{"formula": "SiCl3OCH(CH3)2(a) → SiCl2OCH(CH3)2(a) + Cl(a) step on the C49-TiSi2(021) slab terminated by Si (bulk cell with a < c < b)", "xc": "harmonic transition-state theory on r²SCAN+rVV10//rev-vdW-DF2", "remark": "the same calculation in rev-vdW-DF2 missed its lab check on barriers; the saddle is mainly another motion than the bond's breaking", "decadic logarithm of the forward rate coefficient in s⁻¹ at 200 °C": 4.4, "decadic logarithm of the forward rate coefficient in s⁻¹ at 300 °C": 5.7, "decadic logarithm of the forward rate coefficient in s⁻¹ at 400 °C": 6.7, "log10 of the backward rate constant in site⁻¹ s⁻¹ at 300 °C and unit coverages": -4.1, "base-10 logarithm of the reactive sticking coefficient at 300 °C": -6.9}